Within DFT (PBEsol), monoclinic Co5 Fe1 Mn1 [P2/m] (remark: doubtful) is found to have a theoretical bandgap energy of 0.00 eV.
Se substituting for S in Ti2InS [R3m] (1 in 7) was studied in r²SCAN+SOC, where its electronic density of states near the Fermi level (within about 0.4 eV) equals 0.735 states/eV per atom.
the (0 0 1) monoclinic Cd1 Na1 O2 Rb1 surface [C2/c] (4.8 Å film) was studied in HSE06 hybrid DFT, where its theoretical bandgap energy equals 2.18 eV.
the (11-20) rhombohedral Cd1 S2 Te3 Zn4 surface [R3m] (4.2 Å film) was studied in DFT (PBEsol), where its theoretical minimum direct band gap equals 2.394 eV.